HSE06 hybrid DFT run on Sn2SeTe in Pmn21, +2.4% uniaxial strain along [100] finished: calculated minimum direct band gap = 1.070 eV
HSE03 run on copper mercury indium sulfide CuHg₂InS₄ in No. 8, -3.6% equibiaxial strain in (100) finished: calculated minimum direct band gap = 0.410 eV
mTASK run on O1-NiO₂, -1.5% [0001] uniaxial strain finished: calculated minimum direct band gap = 1.969 eV
DFT-LDA run on NaNCO in No. 160, +1.2% equibiaxial strain in (0001) finished: calculated minimum direct band gap = 4.514 eV